monoclinic GeP [C2/m] was studied in G₀W₀@r2SCAN (with r2SCAN's spin-orbit coupling added), where its calculated G0W0+SOC direct band gap equals 1.41 eV and its calculated difference between the direct and fundamental band gaps (G0W0+SOC) equals 0.20 eV.
In the lab, MoCaO4 (I41/a) shows a formation enthalpy of -1541.4 kJ/mol (single crystal, 298 K). scheelite-type MoCaO4 [I41/a] was studied in r2SCANh, where its formation enthalpy equals -2.7 eV per atom.
Within hybrid DFT (HSE06), Tb3NS3 [Pnma] is found to have a formation enthalpy of -2.2 eV per atom.
Within DFT (r2SCAN), a (0001) slab of WGe2 [P6222] is found to have a surface energy of 1.1 J/m².
A (013) slab of TcVHf [Imma] was studied in DFT (r2SCAN), where its E_vac − EF equals 3.9 eV.
BaMg4Ge2 [P42/mnm] was studied in DFT-PBEsol, where its calculated Eg equals 0.0 eV.
Ga3Mn2 [P4/m] was studied in DFT (r2SCAN), where its ρ equals 7.35 g/cm³, its formation energy ΔEcp relative to the most competing phases equals 28 meV per atom, its E_coh equals 3.17 eV per atom and its D(EF) equals 0.30 per eV per atom.
Within DFT (r2SCAN), a (14-50) slab of Cd3IrLa3 [R-3] is found to have an E_vac − EF of 3.0 eV.